Simulation summary

## Lu31GaO32(O2)16 (No. 8)
HSE results
calculated Eg: 5.4 eV

## Mg2Ir5GeB2 (No. 127)
r²SCAN results
V/N: 13 Å³/atom

## Cd2ZnSe3 (Imm2), interstitial Na
a hydrogen-like model (on r2SCAN+rVV10's band mass) results
remark: a hydrogen-like estimate
DD-RSH-CAM donor ionization energy: 0.02 eV
distance of the deepest charge transition level from the closer band edge, calculated with DD-RSH-CAM: 0.02 eV

## LaMg2Pd (Cmcm), (010) surface
r²SCAN results
surface formation energy: 1.0 J/m^2

## Hf6Fe16Si7(111) slab (No. 225), slab: large
learned potential, on a structure that it relaxed and DFT didn't results
S adsorption energy from a machine-learned potential (geometry optimized with that potential, not DFT): -3.48 eV

## Pd5CdAs (P4/mmm)
r²SCAN results
calculated density: 10.57 g/cm3
ΔE vs. competing phases: -47 meV atom⁻¹
E_coh per atom: 3.91 eV/atom
DOS at EF: 0.29 per eV per atom

## HfAl (No. 62)
r²SCAN results
calculated Eg: 0.0 eV

## Ca3Cu2Ge3O12 (Ia-3d)
r2SCAN+rVV10 results
net magnetic moment μ: 0.0 μ_B/atom

## InWO4 (No. 164)
r²SCAN results
V/N: 18 Å³/atom

## PtSbTe(210) slab (No. 198)
r2SCAN+rVV10 results
work function φ: 4.7 eV

## La3AgN (No. 62)
r²SCAN results
calculated Eg: 0.0 eV

## Ti5Ge2Si2 (No. 64)
r²SCAN results
calculated Eg: 0.0 eV